Computed values

Formula & Symmetry & System & Functional & Remark & Result \\
\hline
La-doped ferroelectric ZrO2 (Pca21, 6.25% cation substitution, 1.56% of O sites vacant for charge compensation) with dopants filling adjacent (001) cation planes one after another & - & stress-free Zr30La2O63 supercell, uniform ferroelectric switching through the tetragonal phase & r2SCAN & the same calculation in r2SCAN+rVV10 missed its lab check; real films switch at far lower fields & intrinsic coercive field from max. dE/dP along the path, forward switching 10.4 MV/cm; ideal coercive field from the steepest point of the switching energy profile, backward 4.7 MV/cm \\
substitutional I on one Si site 1.5 Å below the Si-terminated CoSi2(111) surface & - & - & RPBE on rescaled rev-vdW-DF2 geometries & the same calculation in rev-vdW-DF2 missed its lab check on pure metals; the thin clean slab is slightly more stable with its upper planes slid; metastable, as the impurity lies over 1 eV lower away from the site & I_Si defect formation energy with chemical potentials fixed by gas-phase HI minus ½ H2 for I and the elemental solid for Si 3.91 eV; E_seg (vs. equivalent site 6.1 Å deep, negative when this site is preferred) -0.05 eV \\
m-hafnium(IV) oxide & - & S_O, lowest-energy configuration for each charge state & HSE06 & not checked against measurements & hydrostatic strain-induced shift in formation energy for charge state q = 0 at ΔV/V = -1.5% 70 meV; hydrostatic strain-induced shift in formation energy for charge state q = 0 at ΔV/V = +1.5% -98 meV; ΔE_form (-2% biaxial strain, (001) plane, q = 0) 602 meV; ΔE_form (+2% biaxial strain, (001) plane, q = 0) -542 meV; change in defect formation energy at -1% strain under uniaxial stress along [100], charge state 0 8 meV; change in defect formation energy at +1% strain under uniaxial stress along [100], charge state 0 -17 meV \\
neutral Ge–O bond hydrolysis in Ge(OGeH3)(OH)2–OGeH3 (GeO2 cluster model) in water & - & 3 additional explicit water molecules, pure water, associative mechanism & r²SCAN-D4/SMD//B3LYP-D4 & this method missed its lab check & G_rel of the reactant complex (RC) at 25 °C, with the infinitely separated reactants set to zero 7.6 kJ/mol; Gibbs free energy of the first intermediate (adduct) relative to the separated reactants at 25 °C 26.0 kJ/mol; ΔG(separated reactants → adduct Int2) at 25 °C 47.1 kJ/mol; ΔG(separated reactants → adduct IM3) at 25 °C 28.1 kJ/mol; relative Gibbs energy of TS4 (Ge-O bond breaking, 25 °C, separated reactants set to zero) 33.4 kJ/mol; G(product complex) − G(separated reactants) at 25 °C 11.6 kJ/mol \\
the aqueous cleavage of the Si-Si bond of SiH2(SiH3)-SiH3 (a cluster model of silicon) by H2F3⁻ & - & 3 further explicit waters, etchant at 1 mol/L, associative path & r²SCAN-D4/SMD//B3LYP-D4 & this method missed its lab check & maximum Gibbs energy rise from the reactants or any minimum to a later transition state at 25 °C 97.1 kJ/mol; per-bond log10 TST rate (rate in s⁻¹) for 1 M etchant at T = 25 °C -4.2 \\
amorphous SiO2 with 4.1 OH per nm² & - & reaction O-H* + Ru(tmm)(CO)3 → O-Ru(CO)3(tmm·H)* (Ru(tmm)(CO)3 = tricarbonyl(trimethylenemethane)ruthenium) at a full inhibitor layer of acetic acid (bound by AcOH + OH* → C2H3O2* + H2O; 3.4 per nm²), 1.45 nm² cell & HSE06-D3(BJ)//r²SCAN+rVV10 & not checked against measurements; an unconfirmed saddle; one patch of a glass that a learned potential made; the slab has a lower form & ETS − E(separated reactants) 1.39 eV; activation barrier from the adsorbed state 2.03 eV; ΔETS, inhibited minus uninhibited surface, each at its best site 1.27 eV \\
dirhodium phosphide & Fm-3m, no. 225 & - & LAK & not checked against measurements & ballistic conductance per unit area across the (001) plane 0.800 ×10¹⁵ S/m²; ballistic conductance per unit area across the (110) plane 0.769 ×10¹⁵ S/m²; ballistic conductance per unit area across the (111) plane 0.780 ×10¹⁵ S/m²; ⟨G/A⟩ in the ballistic limit, averaged over all plane normals 0.780 ×10¹⁵ S/m² \\
polar Pca2₁ phase of Hf0.5Zr0.5O2 with 6.25 cat.% Ge & - & (001) thin film, in-plane biaxial strain 0%, one Hf15Zr15Ge2O64 quasirandom supercell, homogeneous ferroelectric switching along the polar/spacer layer-exchange path & HSE06 on r²SCAN+rVV10 geometries & - & computed energy gap (at the transition state) 5.8 eV \\